Simulation summary

Formula; Case; Functional; Isotropic HFCC for ¹³C [MHz]; ¹³C anisotropic hyperfine parameter b (A∥ = a + 2b) [MHz]; Atomic spin population (Voronoi partitioning) [electrons]
4H-silicon carbide; defect pair of a silicon vacancy and fluorine at the carbon position, 4H polytype, charge +1, spin 1, on the hexagonal site of Si and the quasi-cubic site of C, about Cs symmetry, nucleus: C with 3 Si at 1.83 Å, with the most spin, mean of 3 alike; PBEsol on HSE06 geometries; 54.8; 20.4; 0.482